Simulation summary

r2SCAN+rVV10//rev-vdW-DF2 predicts that the reaction Ir(CH2CHCHCH2)(Cp)* + O* → Ir(CH2CHCCH2)(Cp)* + OH* on Ir(111) precovered with 7.4 O per nm² (1.61 nm² cell) (remark: the same calculation in rev-vdW-DF2 missed its lab check on clean surfaces' barriers; the barrier may be too high, as the path starts above the reactants' lowest state; a lower path, on which other bonds change too, may exist; the clean surface's cell may differ in width; the clean surface's value is doubtful) has an energy of the transition state less that on the clean surface, both relative to the gas of 1.68 eV.
optB88-vdW//rev-vdW-DF2 gives the reaction Ru(acac)3* + O* → Ru(CH3C(O)CHC(CH2)O)(acac)2* + OH* on Ru(0001) precovered with 5.0 O per nm² (1.59 nm² cell, acac: acetylacetonate) (remark: the same calculation in rev-vdW-DF2 missed its lab check on clean surfaces' barriers; the clean surface's cell may differ in width) an energy of the transition state less that on the clean surface, both relative to the gas of 0.98 eV.
rev-vdW-DF2 gives the reaction RhCl3* → RhCl2* + Cl* on Rh(111) precovered with 7.9 NH per nm² (1.01 nm² cell) (remark: this method missed its lab check on clean surfaces' barriers; the layer rearranges into a higher form than its reference, and a lower one may exist; the clean surface's value is doubtful) an energy of the transition state less that on the clean surface, both relative to the gas of 1.10 eV.
RPBE//rev-vdW-DF2 gives the reaction MoCp(CO)2(NO)* → MoCp(CO)2* + NO* on Mo(321) precovered with 6.6 CO per nm² (A = 1.67 nm²) (remark: the saddle has no imaginary mode on a rigid slab; the layer rearranges into a higher form than its reference, and a lower one may exist; the clean surface's value is doubtful) an energy of the transition state less that on the clean surface, both relative to the gas of 1.86 eV.